Computed values

We ran r²SCAN on tetragonal NaBrF4 (sodium tetrafluorobromate) [I4/mcm] and found that its V/N is 14.2 Å^3/atom.
When monoclinic LuOF (lutetium oxyfluoride) [P21/c] is calculated with HSE, the V/N is 13.5 Å^3/atom.